| Crystal | System | Functional | Remark | Pt-C distance in the transition state (breaking bond) [Å] | Magnitude of the transition state's imaginary frequency (rigid slab) [cm-1] | Net Bader charge on the adsorbate in the transition state [e] | Zero-point correction to the forward barrier [eV] |
|---|---|---|---|---|---|---|---|
| reaction Pt(CH3)2(CO)2* → Pt(CH3)(CO)2* + CH3* on Si-terminated PtSi(011) (axes b < a < c) precovered with 15.8 Si per nm² | 1.58 nm² cell | rev-vdW-DF2 | the barrier may be too high, as the path starts above the reactants' lowest state; the surface itself rearranges; the search may have missed a lower arrangement of the layer | 2.27 | 116 | -0.90 | -0.04 |